{"formula": "GeSi₃C₄", "sg": "#31", "xc": "r2SCAN", "D_calc [g/cc]": 3.97, "energy relative to the most stable decomposition products [meV/atom]": 97, "cohesive energy per atom [eV atom⁻¹]": 6.17}
{"formula": "CuLiO₂", "sg": "#12", "xc": "r2SCAN+U+rVV10", "D_calc [g/cc]": 4.68, "energy relative to the most stable decomposition products [meV/atom]": 21}
{"formula": "Ti₄ScC₄O", "sg": "#84", "xc": "r2SCAN", "D_calc [g/cc]": 4.79, "energy relative to the most stable decomposition products [meV/atom]": 6, "cohesive energy per atom [eV atom⁻¹]": 7.07, "total DOS at the Fermi energy [per eV per atom]": 0.18}
{"formula": "zinc-blende beryllium oxide", "xc": "r2SCAN", "D_calc [g/cc]": 3.04, "energy relative to the most stable decomposition products [meV/atom]": 7, "cohesive energy per atom [eV atom⁻¹]": 6.29, "observed": "BeO (P63mc): density 3000 kg/m³ (300 K), cohesive energy 6.132 eV per atom"}
{"formula": "VTi₇Mg₄O₁₆", "sg": "#166", "xc": "r2SCAN", "D_calc [g/cc]": 4.04, "energy relative to the most stable decomposition products [meV/atom]": 4, "cohesive energy per atom [eV atom⁻¹]": 6.28, "total DOS at the Fermi energy [per eV per atom]": 0.18}
{"formula": "Sn₁₆Pt₁₆S₁₅", "sg": "#1", "xc": "r2SCAN", "D_calc [g/cc]": 9.81, "energy relative to the most stable decomposition products [meV/atom]": 46, "cohesive energy per atom [eV atom⁻¹]": 4.60}
{"formula": "CoAlB₂O₆", "sg": "#148", "xc": "r2SCAN", "D_calc [g/cc]": 4.29, "energy relative to the most stable decomposition products [meV/atom]": 33, "cohesive energy per atom [eV atom⁻¹]": 6.19}
{"formula": "Co2Ni6Zn", "sg": "Immm", "xc": "r2SCAN", "D_calc [g/cc]": 9.15, "energy relative to the most stable decomposition products [meV/atom]": 49, "cohesive energy per atom [eV atom⁻¹]": 4.31, "total DOS at the Fermi energy [per eV per atom]": 0.77}
{"formula": "ReYCs₂N₄", "sg": "#11", "xc": "r2SCAN", "D_calc [g/cc]": 5.79, "cohesive energy per atom [eV atom⁻¹]": 4.91}
{"formula": "Pt₂LaCa₇", "sg": "#12", "xc": "r2SCAN", "D_calc [g/cc]": 3.59, "energy relative to the most stable decomposition products [meV/atom]": 40, "cohesive energy per atom [eV atom⁻¹]": 3.48, "total DOS at the Fermi energy [per eV per atom]": 0.83}
{"formula": "Au₂Ta", "sg": "#63", "xc": "r2SCAN+rVV10", "D_calc [g/cc]": 18.71, "energy relative to the most stable decomposition products [meV/atom]": 45, "cohesive energy per atom [eV atom⁻¹]": 5.38, "total DOS at the Fermi energy [per eV per atom]": 0.38}
{"formula": "Ga₂ZnPt₂", "sg": "#164", "xc": "r2SCAN", "D_calc [g/cc]": 12.23, "energy relative to the most stable decomposition products [meV/atom]": -3, "cohesive energy per atom [eV atom⁻¹]": 4.34, "total DOS at the Fermi energy [per eV per atom]": 0.28}
{"formula": "half-Heusler IrTiSb", "xc": "optB86b-vdW", "D_calc [g/cc]": 10.38, "energy relative to the most stable decomposition products [meV/atom]": -132}
{"formula": "chromium tantalate", "sg": "#86", "xc": "r2SCAN+U", "D_calc [g/cc]": 6.08, "energy relative to the most stable decomposition products [meV/atom]": 98}
{"formula": "FeNb11O12", "sg": "I4/mmm", "xc": "r2SCAN+U", "D_calc [g/cc]": 7.08, "energy relative to the most stable decomposition products [meV/atom]": 74, "total DOS at the Fermi energy [per eV per atom]": 0.32}
{"formula": "Mn₅Zn₆Ge₃N₁₄", "sg": "#143", "xc": "r2SCAN", "D_calc [g/cc]": 5.66, "energy relative to the most stable decomposition products [meV/atom]": 90, "cohesive energy per atom [eV atom⁻¹]": 3.97, "total DOS at the Fermi energy [per eV per atom]": 0.26}